First-principles data

Compound; Case; Theory; EB(Ir 4f7/2) (EF = 0, calibrated to one experimental line) [eV]; ΔBE(Ir 4f7/2) vs. the substrate peak [eV]; Ir 4f7/2 BE shift from the substrate line (initial-state part only) [eV]; Final-state component of the Ir 4f7/2 CLS (referenced to the substrate line) [eV]
bare Ir(111); "surface Ir atom (bonded to 12 Ir; 2.2 Å below the surface's top heavy atom; one of 16 alike)"; r²SCAN ΔSCF on r²SCAN+rVV10 geometries; 60.96; 0.15; 0.16; -0.01